* substitutional Ga on the As site near the interface of Al₂O₃ on cation-terminated In₀.₅Ga₀.₅As(001), 5.0 Å from interface 1 toward the In₀.₅Ga₀.₅As bulk, top cation-terminated (001) In₀.₅Ga₀.₅As/Al₂O₃ boundary, bonds to 2 Ga + 2 In: HSE06 (remark: one site in one model) net spin magnetic moment in charge state -1 1 Bohr magnetons, length of the shortest bond formed by the Ga atom, with Ga, in the -1 charge state 2.416 angstrom, IAO atomic charge of Ga for the defect in charge state -1 -0.32 e, Hirshfeld spin on the main spin-bearing atom, Ga, q = -1 0.24 Bohr magnetons